First-principles data

1T-HfSe2 in P-3m1, sheet, 2 layers; PBE+D3(BJ); ionization potential: 5.44 eV
GeSb2Te4 in R3m, 2D slab, 2-layer stack; DFT-LDA; cleavage energy: 0.35 J/m²